Computed values

VPdTe4, Bi substituting for V in a sheet, 1 in 6
functional: DFT-LDA
mean density of states in a window of roughly ±0.4 eV centred on E<sub>F</sub>: 0.500 states/eV per atom
near-E<sub>F</sub> spin polarization: 1.07 %
net magnetic moment of the simulation cell (spin only): 0.100 μB
max. atomic spin moment m<sub>s</sub>: 0.048 μB

In<sub>4</sub>GaTe<sub>5</sub> [Immm], (010) face, 12.3 Å thick film
functional: PET-MAD-S 1.6 (machine-learned potential)
surface energy γ: 0.21 J/m2